First-principles data

crystal & space group & system & method & remark & result \\
\hline
CoAl3 & #123 & uniaxial [100] strain of +2.4% & PET-OMat-S (machine-learned potential) & without LO-TO splitting & highest-frequency Γ mode without LO–TO splitting 290 cm^-1 \\
HfTi4N5 & #87 & uniaxial [100] strain of -1.6% & GFN1-xTB (tight binding) & - & average volume per atom 9.2 Å3/atom \\
Y2ScInN4 & #139 & (110) in-plane biaxial strain of -2% & PET-OMAD-S+D3(BJ) (machine-learned potential) & - & strain energy per atom 12.23 meV atom⁻¹; mean in-plane stress (negative in compression) -7.796 GPa \\
Cr2Tl & #139 & uniaxial [001] strain of +0.5% & PBEsol & - & frequency of the lowest Γ-point optical mode (negative values denote imaginary frequencies) 123.9 cm^-1 \\